First-principles data

Formula	Symmetry	Functional	Remark	Maximum zone-center phonon frequency (no LO-TO splitting) [1/cm]
TiWIrAl	F-43m	r²SCAN	without LO-TO splitting	320
TaTiC₂	#166	PET-OMAD-S (machine-learned potential)	without LO-TO splitting	713